Calculated properties

Q: What does LDA give for the (100) surface of AgBiOTe (P4/nmm) (8.1 Å film) (remark: doubtful: it includes the strain energy of another functional's geometry)?
A: The surface energy is 0.53 J/m².

Task: estimate the PBEsol result for the neutral Zr vacancy (next to 6 N) in Zr3CN2 (P-3m1) (supercell of 24 atoms).
Answer: density of states within about 0.4 eV of the Fermi level 0.189 states/eV per atom